DFT results

At the rev-vdW-DF2 level, *BCl2 → *BCl + *Cl over Cu(111) shows a r(B···Cl) of the scissile bond in the transition structure of 2.29 Å, a TS imaginary mode frequency with a frozen slab (absolute value) of 192 cm⁻¹, a q_Bader(ads) at the TS of -0.42 e and a zero-point vibrational energy correction to the forward reaction barrier of -0.02 eV.
At the rev-vdW-DF2 level, the reaction BCl3* → BCl2* + Cl* on Ni(111) shows a r(B···Cl) of the scissile bond in the transition structure of 2.15 Å, a TS imaginary mode frequency with a frozen slab (absolute value) of 147 cm⁻¹, a q_Bader(ads) at the TS of -0.54 e and a zero-point vibrational energy correction to the forward reaction barrier of -0.02 eV.
According to rev-vdW-DF2, *BHCl → *BH + *Cl over Rh(111) has a r(B···Cl) of the scissile bond in the transition structure of 2.01 Å, a TS imaginary mode frequency with a frozen slab (absolute value) of 81 cm⁻¹, a q_Bader(ads) at the TS of -0.05 e and a zero-point vibrational energy correction to the forward reaction barrier of -0.02 eV.
At the rev-vdW-DF2 level, BCl3* → BCl2* + Cl* on Mo(321) already carrying 23.4 × 10¹⁴ B adatoms/cm² (slab area 1.11 × 10⁻¹⁴ cm² per cell) (remark: the layer has a lower arrangement that the search missed; the saddle has no imaginary mode on a rigid slab; the surface itself rearranges; counts from the reactant's rearranged layer) shows a r(B···Cl) of the scissile bond in the transition structure of 2.11 Å, a q_Bader(ads) at the TS of -0.55 e and a zero-point vibrational energy correction to the forward reaction barrier of -0.01 eV.
At the rev-vdW-DF2 level, *BHCl → *BH + *Cl over Ir(111) shows a r(B···Cl) of the scissile bond in the transition structure of 2.38 Å, a TS imaginary mode frequency with a frozen slab (absolute value) of 214 cm⁻¹, a q_Bader(ads) at the TS of 0.02 e and a zero-point vibrational energy correction to the forward reaction barrier of -0.02 eV.